Calculated properties

r2SCAN ΔSCF on r2SCAN+rVV10 geometries predicts that a C atom (bonded to 3 H and C; one of 3 alike) of intact adsorbed tBuCOOH on Ru(0001)-(2×2) with 0.25 ML of O in hcp sites (coverage 0.99 per nm²) (remark: not checked against measurements) has an initial-state part of the C 1s shift (relative to C bonded to 3 H and C in gaseous tBuCOOH, after adding the adsorbate-free surface's work function) of 1.05 eV.